crystal, case, functional, remark, result
"otherwise H-covered Si(001)-2×1, calculated in a cell of four dimers", "reaction Cl* + H* → HCl(g) (recombinative desorption) at neighbouring atoms of two dimers in one row (Si-Cl and Si-H), 1.18 nm² cell", transition-state theory on HSE06-D3(BJ)//r2SCAN+rVV10 with a CCSD(T) cluster correction, r2SCAN+rVV10 missed its lab check on barriers; a lower path may exist; the saddle may be that of another motion, "log₁₀ of the first-order rate constant for barrier crossing at 400 °C, in s⁻¹ -9.3; log₁₀ of the first-order rate constant for barrier crossing at 600 °C, in s⁻¹ -3.8; log₁₀ of the first-order rate constant for barrier crossing at 800 °C, in s⁻¹ -0.3; log₁₀ of the first-order rate constant for barrier crossing at 1000 °C, in s⁻¹ 2.1"
α-cristobalite SiO2(101) with 4.9 single silanols per nm², "reaction O-HfCl3* + tBuOH → O-HfCl2(OtBu)* + HCl (co-reactant's ligand exchange; following O-H* + HfCl4 → O-HfCl3* + HCl; the grafted Hf is bonded to one O and one OH of the surface), 1.63 nm² cell", transition-state theory on rev-vdW-DF2//r2SCAN+rVV10, r2SCAN+rVV10 missed its lab check on barriers; the products lie above the transition state, common logarithm of the rate constant in s⁻¹ for the adsorbed reactant to cross the barrier at 100 °C 3.3; common logarithm of the rate constant in s⁻¹ for the adsorbed reactant to cross the barrier at 200 °C 5.2; common logarithm of the rate constant in s⁻¹ for the adsorbed reactant to cross the barrier at 300 °C 6.5; common logarithm of the rate constant in s⁻¹ for the adsorbed reactant to cross the barrier at 400 °C 7.3
H-terminated Si(110) except at the reaction site, "reaction Ge2H6(g) → GeH3* + GeH3* (dissociative adsorption) at two bonded surface atoms (bare Ge and bare Ge), 1.25 nm² cell", transition-state theory on HSE06-D3(BJ)//r2SCAN+rVV10 with a ωB97M-V cluster correction, r2SCAN+rVV10 missed its lab check on barriers, common logarithm of the rate constant in s⁻¹ for the adsorbed reactant to cross the barrier at 800 °C 8.4; common logarithm of the rate constant in s⁻¹ for the adsorbed reactant to cross the barrier at 1000 °C 9.1